{"formula": "Cr2SiO5", "sg": "P-1", "case": "temperature: 600", "xc": "HSE06 hybrid DFT", "remark": "without scattering by spins", "phonon thermal conductivity in the direction of highest conductivity at 600 K from HSE06 Boltzmann transport calculations [W/(m K)]": 16.19, "average isotopically pure lattice thermal conductivity at 600 K (BTE, HSE06) [W/(m K)]": 14.25, "a-axis lattice thermal conductivity at 600 K (BTE, HSE06) [W/(m K)]": 13.04, "lattice thermal conductivity along the b axis at 600 K from the Boltzmann transport equation with HSE06 [W/(m K)]": 14.37, "HSE06 κph(600 K) along the crystallographic c axis from the Peierls–Boltzmann equation [W/(m K)]": 15.26}
{"formula": "Ta10Co10AlGe9", "sg": "P-4", "xc": "r2SCAN meta-GGA", "D_calc [g/cm3]": 11.22, "energy above the convex hull of competing phases [meV/atom]": 41, "cohesive energy of the solid [eV/atom]": 5.95, "DOS at the Fermi level [per eV per atom]": 0.48}